Simulation summary

In the lab, undoped TlPbI3 (Cmcm) shows a band gap of 2.3 eV. According to r²SCAN, In replacing Pb in orthorhombic thallium lead iodide (Cmcm) (1 in every 6 substituted) has a calculated widest band gap in the vicinity of the Fermi level of 1.217 eV and a calculated energy gap between occupied and unoccupied states of 0.000 eV.

At the PBE+D3(BJ) level, monoclinic ordered InSe0.75S0.25 (C2/m) shows an electron band mass of 0.09 mₑ.

According to r²SCAN+rVV10, a (11-20)-oriented surface of rhombohedral Al2Cu3Ni3 (R-3m) (d_slab = 4.1 Å) has a density of states N(E) averaged over approximately E_F ± 0.2 eV of 0.719 states/eV per atom.

At the GGA-PBEsol level, a (11-20)-oriented surface of h-scandium nitride (d_slab = 9.2 Å) shows an average nearest-neighbour interatomic distance of 2.077 Å, a distance between the top and bottom atomic planes of the slab of 7.289 Å and a shortest interatomic distance of 2.034 Å.

According to r²SCAN+rVV10, a neutral missing N atom (next to 2 Ti and 4 Zr) in tetragonal ordered Ti0.5Zr0.5N (P4/mmm) (32-site supercell, all Δμ = 0 relative to the elemental phases) has an E_f of 3.75 eV.

According to GGA-PBEsol, B2 AlIr (Pm-3m) (remark: doubtful) has a density of states N(E) averaged over approximately E_F ± 0.4 eV of 0.251 states/eV per atom.

According to PW91, rock-salt hafnium carbide (Fm-3m) has a density of states N(E) averaged over approximately E_F ± 0.4 eV of 0.142 states/eV per atom.

According to MACE-MPA-0 (machine-learned potential), a (100)-oriented surface of orthorhombic NiCoSi2 (Pmn2_1) (d_slab = 9.5 Å) has a surface formation energy of 2.05 J/m^2.